According to r2SCAN+rVV10, K$_{7}$Rb$_{5}$Se$_{6}$ (space group Amm2, #38) has a static k value of 12.7.
In experiments on AgBr (bromirite, Fm-3m), the static permittivity is 12.4. At the r²SCAN level, silver bromide (space group P6$_{3}$/mmc, #194) shows a static k value of 13.4.
At the r2SCAN+rVV10 level, W$_{2}$ScLuN$_{6}$ (space group R3, #146) shows a static k value of 61.6.
At the r2SCAN+rVV10 level, MgGeTe2 (space group R-3m) shows a static k value of 185.7.
According to r2SCAN+rVV10, NaY(IO3)4 (space group Cc) has a static k value of 11.6.
According to r²SCAN, InNaK$_{2}$P$_{2}$ (space group Ibam, #72) has a static k value of 11.7.
According to r²SCAN, Li$_{2}$BAsO$_{4}$ (space group Cc, #9) has a static k value of 4.7.
At the r2SCAN+rVV10 level, CsI3Cl2 (space group Amm2) shows a static k value of 8.2.
According to r2SCAN+rVV10, lithium trifluoroberyllate (space group R$\bar{3}$, #148) has a static k value of 3.0.
According to r2SCAN+rVV10, sodium orthovanadate (space group Pmn2$_{1}$, #31) has a static k value of 4.9.
At the r²SCAN level, Zr$_{2}$SmF$_{11}$ (space group Ibam, #72) shows a static k value of 8.0.
At the r2SCAN+rVV10 level, AlKTe$_{2}$ (space group I4/mcm, #140) shows a static k value of 8.6.